ordered WSe1.25Te0.75 (P3m1), -2.25% uniaxial deformation along [1-100] by PET-OMat-S+D3(BJ) (machine-learned potential) => V/N 21 Å³ per atom
WSTe (P-6m2) by r2SCAN meta-GGA (remark: doubtful: the gap is so narrow that the bands may be crossed or inverted) => calculated band gap 0.1 eV
Bi2CrNiO6 (P4mm) by SevenNet-0 (machine-learned potential) => lowest zone-center optical phonon frequency (negative if imaginary) -142.7 cm⁻¹
ordered Ta0.5Nb0.5P (Imm2), -3% biaxial strain in (010), no Poisson relaxation by PET-MAD-S 1.6 (machine-learned potential) (remark: without LO-TO splitting) => highest Γ-point phonon frequency 409 cm⁻¹
MgZnPI (P3m1), +1.6% biaxial strain in (0001), no Poisson relaxation by PET-OMat-S (machine-learned potential) => E_strained − E_unstrained 4.220 meV per atom, average in-plane stress (tensile positive) 1.384 GPa
GeSi2 (Imma), at 1.5 gigapascals by GFN1-xTB (tight binding) (remark: without LO-TO splitting) => highest Γ-point phonon frequency 456 cm⁻¹
PtAgCuNi (Pmmm) by r2SCAN meta-GGA (remark: doubtful: it includes the strain energy of another functional's geometry) => enthalpy of formation 0.0 eV per atom
CaSnCl4 (P4/nmm), at the lattice parameters of CaGeCl4 by rev-vdW-DF2 => mean nearest-neighbour (NN) spacing 2.735 angstrom, ⟨d⟩ from the Sn site to its 5 NNs 2.686 angstrom